First-principles data

* Al2 Pt8 Zn1 (space group C2/m, monoclinic): DFT (r2SCAN) quadrupole coupling size (Al) 5.44 MHz, highest NQR line (Al) 1.62 MHz
* Hf1 Mg2 Pd2 (space group Cmmm, orthorhombic): DFT (r2SCAN) quadrupole coupling size (Hf) 394 MHz, highest NQR line (Hf) 83.9 MHz, field gradient Vzz (Pd) -2.39 ×10²¹ V/m², field gradient's asymmetry (Pd) 0.70, quadrupole coupling size (Pd) 38.1 MHz, highest NQR line (Pd) 10.6 MHz